First-principles data

first intermediate in the aqueous cleavage of the Si-N bond of SiF2-NH in the ring SiF2NH(SiH2NH)3 (a cluster model of silicon nitride) by OH⁻, 3 further explicit waters, etchant at 1 mol/L, associative path; at this point: adduct by B3LYP-D4/C-PCM => Si-N bond distance (bond to the leaving group) 1.723 angstrom, new-bond length d(Si–O) 1.888 angstrom, ∠(new bond, bond to LG) 92 deg
amorphous SiO$_{2}$ surface with a coverage of 4.1 OH/nm², etch step (*O)2SiCl2 + Cl2(g) → (*O)SiCl3 + *OCl (Cl2 breaking the Si-O back bond; once the site has reacted with 1 HCl), at the silicon atom that originally has 1.60 and 1.61 Å Si-O bonds and 2.03 and 2.04 Å Si-Cl bonds, losing the 1.61 Å bond, 1.45 nm² per cell by r²SCAN+rVV10 (remark: not checked against measurements; one patch of a glass that a learned potential made; one site of one small amorphous model; the surface is metastable, as it has a lower form) => reactant adsorption energy (negative if bound) -0.47 eV, relative energy of the product (separated reactants = 0) 0.94 eV
tantalum-doped c-SrTiO$_{3}$ (Pm-3m) (Ta on 6.25% of Ti sites, 1.0×10²¹ Ta atoms per cm³), periodic dopants in charge state q = 0, undoped lattice parameters from r2SCAN by r2SCAN meta-GGA (remark: the same calculation in HSE06 missed its lab check; forms that distort the whole host were lower) => [m$_{opt}$(SOC) − m$_{opt}$(no SOC)]/m$_{opt}$(no SOC) for the rigid-band pristine host with the same number of electrons 1 %
gaseous GeCl2(NMe2)2, name: dichlorobis(dimethylamino)germane by binary-encounter-Bethe (BEB) theory on G0W0 levels//ωB97X-D3(BJ) (remark: not checked against measurements) => 10 eV total electron ionisation (EI) cross-section 0.232 Å², 12 eV total electron ionisation (EI) cross-section 0.925 Å², 15 eV total electron ionisation (EI) cross-section 3.64 Å², 20 eV total electron ionisation (EI) cross-section 9.72 Å², 30 eV total electron ionisation (EI) cross-section 18.4 Å², 50 eV total electron ionisation (EI) cross-section 25.4 Å²
amorphous In-Zn oxide (In:Zn = 1:2), H atom (of a hydroxyl; nearest O at 0.972 and 2.23 Å; its O has Zn at 1.97 Å (which has 4 O), Zn at 2.13 Å (5 O), In at 2.41 Å (6 O)) at interstitial H (charge -1; as a hydroxyl; nearest metals Zn at 2.5 Å, Zn at 2.5 Å, In at 2.7 Å, In at 2.9 Å and Zn at 3.0 Å) by LAK on r²SCAN geometries (remark: such values missed their lab check, which had only other elements; a learned potential made the glass; it may ionize in a larger cell; metals trap two of the electrons, and in HSE06 such forms are almost never as stable as charge +1; includes a lasting rearrangement of the glass) => ²H quadrupolar coupling constant (C_Q) 0.281 MHz, asymmetry η$_{Q}$ of the quadrupole coupling tensor 0.04
wurtzite zinc oxide (P6$_{3}$mc), C replacing O (CO), q = +4, C relaxed off-site to a vacancy–interstitial-like geometry, no electron–phonon scattering, defect density 1e20 cm⁻³, isotropic average by HSE06 (partly with r²SCAN force constants) + T-matrix and Boltzmann transport (remark: the same calculation in r2SCAN missed its lab check on dopants that give free carriers; the defect's scattering is probably a little low; from a small supercell, whose images affect the defect strongly; rough, as an atom is too loosely held to be harmonic; the force constants are rough) => loss of lattice thermal conductivity (LTC) at 300 K 69 %, thermal resistivity increment ΔW (300 K) 42 m K/kW
SiH$_{2}$CH$_{3}$ at Si-terminated MoSi$_{2}$(112) (tetragonal polymorph) precovered by 4.0 PF$_{3}$ per nm², slab area 1.24 × 10⁻¹⁴ cm² per cell by rev-vdW-DF2 (remark: the surface itself rearranges; the layer rearranges into a lower form than its reference; an adsorbed state may be short-lived; the layer has a lower arrangement that the search missed; the search may have missed a lower arrangement of the layer) => nearest-neighbour distance from adsorbate Si to surface Si 2.37 angstrom, C-H bond length of the adsorbed species 1.10 angstrom, C-Si bond length of the adsorbed species 1.87 angstrom, Si-H bond length of the adsorbed species 1.50 angstrom
gaseous BF3(NH3), name: amminetrifluoroboron by binary-encounter-Bethe (BEB) theory on G0W0 levels//ωB97X-D3(BJ) (remark: this method missed its lab check) => maximum total EI cross section 8.03 Å²
pristine RuAl(110), ordered monolayer of the alkyne C6H10 (R-C≡CH → RCC* + ½ H2, R = butyl), areal density 5.32 nm⁻², 2-molecule supercell by rev-vdW-DF2 (remark: this kind of calculation missed its lab check; r2SCAN+rVV10's magnetism here may be an artefact) => height of the monolayer's topmost atom above that of the uncoated surface, excluding hydrogen atoms 6.9 angstrom
the reaction CH3CH2OH* → CH3CHOH* + H* on Mo(110) precovered with 10.7 O per nm², 1.12 nm² cell by harmonic transition-state theory on rev-vdW-DF2 (remark: this method missed its lab check on clean surfaces' barriers; the layer has a lower arrangement that the search missed; any barrier to entering the layer is left out) => log10(s$_{r}$) at 300 °C, with s$_{r}$ the reactive sticking coefficient without blocking by the layer -4.6
titanium diboride (P6/mmm), Mn replacing Ti (MnTi) by optB86b-vdW on r²SCAN geometries (remark: not checked against measurements; may not be converged with the cell's size) => defect formation energy of dissolved Mn, chemical potentials fixed by bulk Mn and bulk Ti 3.12 eV
MgO (Fm-3m), Hf on Mg's site, charge +1, 1 unpaired electron, no free-carrier scattering, 1e20 defects/cm³ by HSE06 (partly with r²SCAN force constants) + T-matrix and Boltzmann transport (remark: the same calculation in r2SCAN missed its lab check on dopants that give free carriers; the defect's scattering is probably a little low; leaves out scattering by the defect's spin or reorientation) => κ$_{L}$ (300 K, boundary MFP 20 nm) 15.6 W/(m K), κ$_{L}$ (300 K, boundary MFP 100 nm) 22.4 W/(m K), κ$_{L}$ (300 K, boundary MFP 1000 nm) 28.0 W/(m K)
titanium monosilicide (Pnma), vacancy-mediated Sn diffusion, replacing silicon, paired with a silicon vacancy, with b < c < a by r2SCAN meta-GGA (remark: this method missed its lab check) => activation energy of diffusion at a fixed vacancy concentration 3.04 eV
gaseous SnMe3(NiPr2), name: (diisopropylamido)trimethyltin by binary-encounter-Bethe (BEB) theory on G0W0 levels//ωB97X-D3(BJ) (remark: this method missed its lab check) => maximum total EI cross section 34.8 Å²
Si dangling bond (backed by three O) with Al in place of the Si near the interface of SiO2 on Si0.75Ge0.25(001) strained to Si, 3.6 Å into the a-SiO$_{2}$ from interface 2 by HISS (remark: one site in one model; shallow levels aren't counted) => charge state with the lowest formation energy at every Fermi level in the Si$_{0.75}$Ge$_{0.25}$ gap 0.00 e
reaction Rh(Cp)* → Rh(cyclo[CCHCHCHCH])* + H* on Si-terminated MnP-type RhSi(011) (axes b < a < c) precovered with 15.2 Si per nm², slab area 1.58 × 10⁻¹⁴ cm² per cell by r²SCAN+rVV10//rev-vdW-DF2 (remark: this method puts whole depositions too far uphill; the surface itself rearranges; an adsorbed state may be short-lived) => ΔE$_{r}$ (each adsorbed species calculated separately) -0.93 eV